DFT results

Task: estimate the DFT-PBEsol result for SrMg2Rh in R3m.
Answer: volume 25.1 Å³/atom

Q: What does SevenNet-l3i5 (machine-learned potential) give for S incorporated on the N sublattice in InZnTi$_{4}$N$_{2}$ in P$\bar{6}$m2 (substituted fraction x = 1/8)?
A: The substitution energy is 1.23 eV.

Q: What does EAM (force field) give for Al$_{2}$Cu$_{4}$Ni in R3m?
A: The bulk modulus is 79 GPa.

Q: What does DFT-r2SCAN give for Ag substituting for Cu in L12 AuCu3 in Pm-3m (1 in 24)?
A: The lattice constant a is 3.755 Å, the mean distance from the doped site to its 12 nearest neighbours is 2.712 Å and the change in volume per atom is 1.461 %.

Task: estimate the DFT-HSE06 result for a (010) slab of Ti$_{2}$ZrGeO$_{8}$ in Cmm2 (9.9-Å-thick slab).
Answer: surface energy 0.94 J/m2

Q: What does r²SCAN+SOC give for Ti substituting for V in Hf2Nb2VC5 in R3m (1 in 4) (remark: doubtful: it includes the strain energy of another functional's geometry)?
A: The substitution energy is -1.20 eV.

Task: estimate the B1WC result for In$_{5}$AgS$_{4}$Se$_{4}$ in P$\bar{4}$2m.
Answer: calculated widest gap near the Fermi level 1.200 eV and calculated gap between filled and empty levels 1.200 eV

Q: What does rVV10 give for Nb substituting for Mo in WMoSSe3 in P-6m2 (1 in 6) (remark: doubtful)?
A: The net spin moment of the cell is 0.198 μB and the largest spin moment on one atom is 0.048 μB.

Task: estimate the r²SCAN+SOC result for Zn incorporated on the Ag sublattice in Al$_{5}$Ga$_{2}$Ag in C2/m (substituted fraction x = 1/4).
Answer: density of states within about 0.4 eV of the Fermi level 0.321 states/eV per atom

Task: estimate the DFT-r2SCAN result for Se incorporated on the O sublattice in Bi$_{2}$SrO$_{6}$ in P$\bar{3}$1m (substituted fraction x = 1/18).
Answer: lattice constant a 5.625 Å, lattice constant c 5.508 Å, mean distance from the doped site to its 2 nearest neighbours 2.634 Å and change in volume per atom 4.521 %

Q: What does DFT-r2SCAN give for a neutral Ga monovacancy in Al$_{4}$Ga$_{4}$Mg$_{5}$ in P$\bar{1}$ (relative to the pure elements, supercell of 26 atoms)?
A: The defect formation energy is 1.01 eV.

Q: What does DFT-HSE06 give for the (100) surface of Ba2SrAg in Pnma (4.2 Å film) (remark: doubtful: it includes the strain energy of another functional's geometry)?
A: The surface energy is 0.39 J/m2.